First-principles data

non-crystalline In-Ga oxide of metal composition In:Ga = 2:1, O atom (bonded to 2 In and 2 Ga; 2.55 Å from the defect) at an O vacancy holding one H (charge -1; as H on metal; the missing O was bonded to 2 In and 1 Ga; nearest metals Ga at 1.9 Å, In at 2.1 Å, In at 2.3 Å, In at 3.2 Å and Ga at 3.3 Å) by HSE06 on r²SCAN geometries (remark: such values missed their lab check; a learned potential made the glass; metals trap two of the electrons, and in HSE06 such forms are almost never as stable as charge +1) → C_Q (e²qQ/h) of ¹⁷O -3.32 MHz
non-crystalline Ga-Zn oxide of metal composition Ga:Zn = 2:1, O atom (bonded to 1 Ga and 2 Zn; 3.84 Å from the defect) at interstitial H (charge +1; as a hydroxyl; nearest metals Zn at 2.4 Å, Ga at 2.4 Å, Ga at 2.5 Å, Zn at 2.6 Å and Ga at 2.7 Å) by DFT (r2SCAN) (remark: such values missed their lab check; a learned potential made the glass) → C_Q (e²qQ/h) of ¹⁷O 4.94 MHz, EFG asymmetry parameter η 0.44
non-crystalline In-Zn oxide of metal composition In:Zn = 2:1, O atom (bonded to 2 In and 2 Zn; to 3 In without the defect; 3.12 Å from the defect) at an O vacancy (charge +2; the missing O was bonded to 2 In and 1 Zn; nearest metals In at 2.4 Å, Zn at 2.6 Å, In at 2.8 Å, In at 3.0 Å and In at 3.1 Å) by LAK on r²SCAN geometries (remark: such values missed their lab check; a learned potential made the glass) → C_Q (e²qQ/h) of ¹⁷O 2.23 MHz
a-InGaZnO (In:Ga:Zn = 2:3:1), O atom (bonded to 3 Ga; to 3 Ga and 1 Zn without the defect; 3.88 Å from the defect) at interstitial H (charge +1; as a hydroxyl; nearest metals Ga at 2.4 Å, In at 2.5 Å, Ga at 2.5 Å, Ga at 2.8 Å and Ga at 3.0 Å) by HSE06 on r²SCAN geometries (remark: such values missed their lab check; a learned potential made the glass; includes a lasting rearrangement of the glass) → C_Q (e²qQ/h) of ¹⁷O 4.91 MHz
non-crystalline In-Ga oxide of metal composition In:Ga = 1:5, O atom (bonded to 3 Ga at 1.82 to 1.98 Å), undefected host, quenched structure no. 5 by r²SCAN with semicore states (remark: such values missed their lab check; a learned potential made the glass) → C_Q (e²qQ/h) of ¹⁷O 4.71 MHz
non-crystalline Ga-Zn oxide of metal composition Ga:Zn = 5:1, O atom (bonded to 2 Ga and 1 Zn; 2.93 Å from the defect) (the lower in coupling of 2 such) at an O vacancy with one H 2.4 Å away (charge -1; as H on metal; the missing O was bonded to 3 Ga; the metals nearest to the vacant site are Ga at 1.5 Å, Ga at 1.7 Å, Ga at 2.1 Å, Ga at 3.1 Å and Zn at 3.4 Å) by DFT (r2SCAN) (remark: such values missed their lab check; a learned potential made the glass; metals trap two of the electrons) → C_Q (e²qQ/h) of ¹⁷O 4.54 MHz, EFG asymmetry parameter η 0.25
amorphous In-Ga-Zn oxide (In:Ga:Zn = 10:1:1), O atom (bonded to 4 In; 3.47 Å from the defect) at interstitial H (charge -1; as H on metal; nearest metals In at 1.7 Å, Zn at 2.2 Å, Ga at 3.0 Å, In at 3.1 Å and In at 3.5 Å) by HSE06 on r²SCAN geometries (remark: such values missed their lab check; a learned potential made the glass; usually not the lowest form at this charge; includes a lasting rearrangement of the glass) → C_Q (e²qQ/h) of ¹⁷O 2.50 MHz
amorphous In-Ga-Zn oxide (In:Ga:Zn = 3:2:1), O atom (neighbours Ga at 2.08 Å (which has 6 O), In at 2.12 Å (6 O), Ga at 2.19 Å (5 O), In at 2.28 Å (6 O); 3.9 Å from the defect) at interstitial H (charge -1; as H on metal; nearest metals Ga at 1.7 Å, Ga at 1.9 Å, Ga at 2.8 Å, Ga at 2.9 Å and In at 3.3 Å) by DFT (r2SCAN) (remark: such values missed their lab check; a learned potential made the glass; usually not the lowest form at this charge) → C_Q (e²qQ/h) of ¹⁷O -1.73 MHz, EFG asymmetry parameter η 0.82